the fluorite-type PtSn2 (110) surface (Fm-3m, no. 225) (11.4 Å film) was studied in HSE12s+SOC, where its calculated energy gap equals 0.00 eV. A neutral As vacancy defect in AsO4Ru (I41md, no. 109) (24-atom cell, from the pure elements) was studied in vdW-DF3-opt1, where its ΔE_f equals 2.91 eV. Within GAM, Y4PtZn2Al (R-3m) is found to have a DOS near E_F (about ±0.4 eV) of 0.662 states/eV per atom. Within rVV10, a neutral Zr-on-Nb antisite in NbTe4Zr (C2/m, no. 12) (36-atom cell, from the pure elements) is found to have a ΔE_f of -1.50 eV.